With DD-r²SCAN, we obtain for an oxygen divacancy (Va_{O}–Va_{O}) in sapphire (Al₂O₃) (spin-polarized, total moment 1 μB at charge state -1 and 0 μB at charge state -2) a ΔQ (-1/-2) of 2.11 amu^½ Å and a maximum atomic displacement between charge states -1 and -2 of 0.25 Å.
With HSE06, we obtain for a Sb substitutional on La in A-type La₂O₃ (N↑ − N↓ equivalent to 1 μB at q = -1 and 0 μB at q = -2, higher-lying local minimum at q = -2) (remark: one charge is never the lowest (negative U)) a ΔQ (-1/-2) of 3.91 amu^½ Å and a maximum atomic displacement between charge states -1 and -2 of 0.29 Å.
Calculations on a Sn–S defect pair (Sn_{Ge}–S_{Ge}) in diamond-cubic Ge (spin-polarized, total moment 1 μB at charge state +1 and 0 μB at charge state 0) with DD-r²SCAN (remark: it has rearranged away from the named sites) yield a ΔQ (+1/0) of 8.32 amu^½ Å and a maximum atomic displacement between charge states +1 and 0 of 1.14 Å.
With HSE06, we obtain for an O–Hf defect pair (Oᵢ–Hf_{Si}) in beta-Si₃N₄ (spin-polarized, total moment 0 μB at charge state 0 and 1 μB at charge state -1) (remark: one charge is never the lowest (negative U)) a ΔQ (0/-1) of 4.68 amu^½ Å and a maximum atomic displacement between charge states 0 and -1 of 0.72 Å.
With r2SCAN, we obtain for Hf on In's site next to a vacancy of Ga in InGaZnO4 (space group P2/m) (with its cations ordered, on the In site with 6 O neighbours at a mean 2.19 Å, net spin 1 μB at charge +1 and 2 μB at charge 0, in a metastable form at charge +1) (remark: may be a broken-symmetry spin state; one charge is never the lowest (negative U); one charge would lose its carrier to a band) a ΔQ (+1/0) of 1.04 amu^½ Å and a maximum atomic displacement between charge states +1 and 0 of 0.06 Å.
With HISS, we obtain for a Cr–In defect pair (Crᵢ–In_{Si}) in diamond cubic Si (spin-polarized, total moment 4 μB at charge state +1 and 5 μB at charge state 0) a ΔQ (+1/0) of 1.68 amu^½ Å and a maximum atomic displacement between charge states +1 and 0 of 0.11 Å.
With DD-r²SCAN, we obtain for C on Si's site next to F on C's site in 4H-SiC (space group P63mc) (on the hexagonal site of Si and the quasi-cubic site of C, and after taking an electron on the hexagonal site of C and the hexagonal site of Si, net spin 1 μB at charge -2 and 0 μB at charge -3, in a metastable form at charge -3) (remark: one charge is never the lowest (negative U)) a ΔQ (-2/-3) of 1.53 amu^½ Å and a maximum atomic displacement between charge states -2 and -3 of 0.28 Å.
Calculations on Ir at a substitutional site in cubic diamond (C) (spin-polarized, total moment 0 μB at charge state +1 and 1 μB at charge state 0) with HSE06 yield a ΔQ (+1/0) of 1.80 amu^½ Å and a maximum atomic displacement between charge states +1 and 0 of 0.13 Å.
With HSE06, we obtain for a vacancy of O next to a vacancy of Zn in wurtzite ZnO (space group P63mc) (net spin 1 μB at charge +1 and 0 μB at charge 0) a ΔQ (+1/0) of 2.63 amu^½ Å and a maximum atomic displacement between charge states +1 and 0 of 0.16 Å.
Calculations on a N substitutional on O in B1 MgO (spin-polarized, total moment 1 μB at charge state +2 and 2 μB at charge state +1) with r2SCAN (remark: one charge is never the lowest (negative U); one charge would lose its carrier to a band) yield a ΔQ (+2/+1) of 4.75 amu^½ Å and a maximum atomic displacement between charge states +2 and +1 of 0.76 Å.
With HSE06, we obtain for oxygen vacancy near the interface of germanium (001) with HfO₂ (1.2 Å into the amorphous HfO2 from interface 1, the upper (001) face of Ge against HfO2, at a site bonded to 1 Ge + 1 Hf) (remark: one site in one model; a metastable level; not converged with the cell's size; this method missed its lab check; includes rebonding) a ΔQ (+1/0) of 25.1 amu^½ Å.
Calculations on Ti on Si's site in Si2N2O (space group Cmc21) (net spin 1 μB at charge -1 and 2 μB at charge -2) with DD-r²SCAN (remark: one charge is never the lowest (negative U)) yield a ΔQ (-1/-2) of 1.68 amu^½ Å and a maximum atomic displacement between charge states -1 and -2 of 0.24 Å.
Calculations on an O self-interstitial in ZrHfO₄ (space group Pc) (spin-polarized, total moment 1 μB at charge state -1 and 0 μB at charge state -2) with DD-r²SCAN (remark: one charge is never the lowest (negative U)) yield a ΔQ (-1/-2) of 3.34 amu^½ Å and a maximum atomic displacement between charge states -1 and -2 of 0.30 Å.
Calculations on a Hg substitutional on Ge in rutile GeO₂ (space group P4₂/mnm) (spin-polarized, total moment 2 μB at charge state 0 and 1 μB at charge state -1) with DD-r²SCAN yield a ΔQ (0/-1) of 1.06 amu^½ Å and a maximum atomic displacement between charge states 0 and -1 of 0.10 Å.
With r2SCAN, we obtain for S on N's site next to interstitial H in wurtzite GaN (space group P63mc) (net spin 0 μB at charge +2 and 1 μB at charge +1) (remark: one charge is never the lowest (negative U); the pair isn't bound at some charges) a ΔQ (+2/+1) of 2.48 amu^½ Å and a maximum atomic displacement between charge states +2 and +1 of 0.28 Å.
With DD-r²SCAN, we obtain for a Ni substitutional on Ti in anatase (TiO₂) (spin-polarized, total moment 1 μB at charge state -1 and 2 μB at charge state -2) a ΔQ (-1/-2) of 1.93 amu^½ Å and a maximum atomic displacement between charge states -1 and -2 of 0.24 Å.
Calculations on a Si–Nb defect pair (Si_{Hf}–Nb_{Hf}) in monoclinic HfO₂ (N↑ − N↓ equivalent to 1 μB at q = 0 and 2 μB at q = -1, higher-lying local minimum at q = -1) with HSE06 yield a ΔQ (0/-1) of 1.51 amu^½ Å and a maximum atomic displacement between charge states 0 and -1 of 0.14 Å.
Calculations on an Au substitutional on Zr in monoclinic ZrO₂ (spin-polarized, total moment 0 μB at charge state -1 and 1 μB at charge state -2) with HISS yield a ΔQ (-1/-2) of 2.46 amu^½ Å and a maximum atomic displacement between charge states -1 and -2 of 0.17 Å.
With r2SCAN, we obtain for C on Si's site next to F on O's site in alpha-quartz SiO2 (space group P3221) (net spin 0 μB at charge +1 and 1 μB at charge 0, in a metastable form at charge 0) a ΔQ (+1/0) of 2.64 amu^½ Å and a maximum atomic displacement between charge states +1 and 0 of 0.21 Å.
With HSE06, we obtain for an O vacancy near the interface of Hf₀.₅Zr₀.₅O₂/SiO₂ on Si(001) (bottom Si(001)/a-SiO₂ interface #4, 1.0 Å into the a-SiO₂, site bonded to 2 Si) (remark: one site in one model; one charge is only metastable; not converged with the cell's size; this method missed its lab check; includes rebonding) a ΔQ (+2/0) of 16.5 amu^½ Å.
With r2SCAN, we obtain for a Mg substitutional on Sn in rutile SnO₂ (space group P4₂/mnm) (spin-polarized, total moment 2 μB at charge state 0 and 1 μB at charge state -1) (remark: the spin is unsure; depends on the cell's size) a ΔQ (0/-1) of 0.72 amu^½ Å and a maximum atomic displacement between charge states 0 and -1 of 0.02 Å.
Calculations on a vacant O site in cubic Sc₂O₃ (spin-polarized, total moment 0 μB at charge state 0 and 1 μB at charge state -1) with HSE06 yield a ΔQ (0/-1) of 1.47 amu^½ Å and a maximum atomic displacement between charge states 0 and -1 of 0.12 Å.
Calculations on a Sb substitutional on Ga in 3C-GaP (spin-polarized, total moment 1 μB at charge state +1 and 0 μB at charge state 0) with r2SCAN yield a ΔQ (+1/0) of 4.09 amu^½ Å and a maximum atomic displacement between charge states +1 and 0 of 0.25 Å.
With HISS, we obtain for Zn on Ga's site next to a vacancy of As in zinc-blende GaAs (space group F-43m) (net spin 0 μB at charge +2 and 1 μB at charge +1) (remark: one charge is never the lowest (negative U)) a ΔQ (+2/+1) of 5.36 amu^½ Å and a maximum atomic displacement between charge states +2 and +1 of 0.56 Å.